Calculated properties

## 2H-WS2 (space group P63/mmc), interstitial Al, with the pure elements as reservoirs
rev-vdW-DF2 with HSE06 band edges results
remark: a lower state may be missing; not checked against measurements
energy of defect formation with the Fermi level at the gap centre: 1.84 eV
energetically most favorable charge state, Fermi level halfway between VBM and CBM: 1 e

## Ge4Se3S (space group P-1, no. 2), As interstitial, ordered alloy, chemical potentials referenced to the elemental phases
r2SCAN+rVV10 with HSE06 band edges results
remark: a lower state may be missing; not checked against measurements
energy of defect formation with the Fermi level at the gap centre: 1.32 eV
energetically most favorable charge state, Fermi level halfway between VBM and CBM: -1 e